1. a-Al$_{2}$O$_{3}$ slab with 7.2 surface OH per nm², full inhibitor layer of acetic acid (bound by AcOH + OH* → C2H3O2* + H2O), A = 1.11 nm², θ = 5.4 molecules nm⁻²: HSE06-D3(BJ)//r2SCAN+rVV10 (remark: r2SCAN+rVV10 missed its lab check on layers' densities and losses; one patch of a glass that a learned potential made; the full layer is unfavourable at 200 °C and 100 Pa; the slab has a lower form) mean ΔE$_{r}$ per molecule -0.33 eV, energy change on re-adsorption of the most loosely bound inhibitor molecule 0.07 eV
2. clean W(110), full inhibitor layer of methanesulfonic acid (bound by MeSO3H → CH3SO3* + ½ H2), A = 1.48 nm², θ = 6.1 molecules nm⁻²: optB88-vdW//r2SCAN+rVV10 (remark: r2SCAN+rVV10 missed its lab check on layers' densities and losses) mean ΔE$_{r}$ per molecule -2.24 eV, energy change on re-adsorption of the most loosely bound inhibitor molecule -0.93 eV
3. clean Cu(111), full inhibitor layer of benzotriazole (bound by benzotriazole → C6H4N3* + ½ H2), A = 1.48 nm², θ = 4.7 molecules nm⁻²: r2SCAN+rVV10 (remark: this method missed its lab check on layers' densities and losses) mean ΔE$_{r}$ per molecule -1.23 eV, energy change on re-adsorption of the most loosely bound inhibitor molecule -1.00 eV
4. amorphous HfO2 with 6.7 OH per nm², full inhibitor layer of phenylphosphonic acid (bound by PhPO3H2 + OH* → PC6H5O3* + H* + H2O), 1.19 nm² cell, 3.3 molecules per nm²: ωB97M-V//r2SCAN+rVV10 (remark: r2SCAN+rVV10 missed its lab check on layers' densities and losses; one patch of a glass that a learned potential made; the first product reacted further) mean ΔE$_{r}$ per molecule -1.87 eV, energy change on re-adsorption of the most loosely bound inhibitor molecule -1.18 eV